Computed values

At the RPBE//r²SCAN+rVV10 level, the etch step HF(g) → F (on 1 W) + H (on 2 W) (HF breaking its H-F bond) on bare W(110) (1.13 nm² cell) (remark: not checked against measurements) shows an adsorption energy before reaction (negative if bound) of -0.01 eV and a reaction energy (from the separated reactants to the product) of -1.46 eV.
At the r²SCAN ΔSCF on r²SCAN+rVV10 geometries level, a C atom (in C5H8InO3; bonded to 3 H and C; one of 2 alike) of the adsorbed product of the step O-In(acac)2* + H2O → O-In(OH)(acac)* + Hacac (earlier: In(acac)3 binds at O-H and loses acac as Hacac) on amorphous InGaZnO4 with 6.9 OH per nm² (coverage 0.86 per nm²) (remark: its lab check passed, but had no case like this; one small patch, and a learned potential made the glass; the surface is metastable, as it has a lower form; the product may have lower forms) shows a core-level C 1s binding energy (from the vacuum level of the adsorbate-free surface, calibrated to one measured line) of 289.73 eV.
According to r²SCAN+rVV10, P21/c HfO2 co-doped with 6.25% V on the cation sublattice and 3.12% N on the anion sublattice (no applied stress, one SQS realization with cell contents Hf30V2O62N2) has a monoclinic angle of 99.3 degrees and a volume per cation site of 34.05 Å³.
According to r²SCAN+rVV10, a slab model of the antipolar orthorhombic Pbca HfO2 (211) surface (free-standing, 5 cation layers) (indices referred to a 10.0 × 5.2 × 5.0 Å cell, in-plane lattice parameters optimized, as-cut areas used, clean surfaces) (remark: not checked against measurements; the k-mesh can miss a band edge) has an electron affinity (from the bulk band edge, mean of both faces) of 2.75 eV.
According to r²SCAN-D4//PBE0-D3(BJ), the gas-phase reaction Si(NMe2)3(StBu) → Si(NMe2)3 + StBu (remark: not checked against measurements) has a bond dissociation enthalpy at 298 K of 353.0 kJ/mol.
According to r²SCAN+rVV10, a surface Si atom (bonded to 3 Co and Si, and to Mo of the adsorbate; 0.1 Å above the adsorbate-free surface's top heavy atom) beside intact adsorbed Mo(CO)6 on pristine CoSi2(111) terminated by a complete Si–Co–Si triple layer (adsorption density 0.91 nm⁻²) (remark: at best metastable, as a reacted form is lower) has a shortest bond length Si-Co of 2.23 Å, a longest bond length Si-Co of 2.30 Å, a bond length Si-Si of 2.55 Å and a bond length Si-Mo (to the adsorbate) of 2.96 Å.
According to HSE06, a regular Si-N bond near the interface of nitrided SiO2 on Si(001) (1.5 Å into the amorphous SiO2 from interface 1, total charge 0, reaction: Si-N + HF → Si-F + H-N) (remark: one path at one site in one model; may include a change elsewhere in the stack; not checked against measurements) has a reaction energy (final less initial state) of -0.66 eV.
At the PBEsol at r²SCAN's lattice level, the O_{i} defect in cassiterite (SnO2) (charge 0, C2 symmetry, local vibrational mode: the only one, mainly a stretch of O-O) (remark: its lab check passed, but had no case like this) shows a harmonic wavenumber of 887 cm-1.